compound & symmetry & method & result \\
\hline
MoMnPt$_2$ & P4/mmm, No. 123 & r2SCAN + SOC & orbital moment μ$_L$ of Mo for spins parallel to the c axis 0.011 Bohr magnetons; orbital moment μ$_L$ of Mn for spins parallel to the c axis 0.026 Bohr magnetons; m$_{orb}$(Mo) for M ∥ a 0.022 Bohr magnetons; m$_{orb}$(Mn) for M ∥ a 0.033 Bohr magnetons \\
Ti$_3$Co$_2$Ir & P4/mmm, No. 123 & r2SCAN + SOC & m$_{orb}$(Ir) for M ∥ a 0.009 Bohr magnetons \\
CrRu$_3$P$_2$ & Pmc2$_1$, No. 26 & r2SCAN + SOC & m$_{orb}$(Cr) for M ∥ a 0.018 Bohr magnetons; μ$_{orb}$ of Cr (spins ∥ b) 0.007 Bohr magnetons \\
Fe$_2$Ni$_8$As & C2/m, No. 12 & r2SCAN + SOC & μ$_{orb}$ of Fe (spins ∥ b) 0.053 Bohr magnetons; orbital magnetic moment of iron with spins along [−0.13 0 1] 0.053 Bohr magnetons \\
ScCoPtGa & F$\bar{4}$3m, No. 216 & r2SCAN + SOC & orbital moment μ$_L$ of Co for spins parallel to the c axis 0.039 Bohr magnetons; m$_{orb}$(Co) for M ∥ a 0.048 Bohr magnetons \\
RaMnN2 & Cmce, No. 64 & r2SCAN + SOC & orbital moment μ$_L$ of Mn for spins parallel to the c axis -0.004 Bohr magnetons \\
KMnSnCl5 & C2/c & r2SCAN + SOC & orbital magnetic moment of manganese with spins along [1 0 0.14] 0.005 Bohr magnetons; μ$_{orb}$ of Mn (spins ∥ b) 0.005 Bohr magnetons \\
Ni$_5$Pt & Cmmm, No. 65 & r2SCAN + SOC & μ$_{orb}$ of Pt (spins ∥ b) 0.110 Bohr magnetons; m$_{orb}$(Pt) for M ∥ a 0.109 Bohr magnetons \\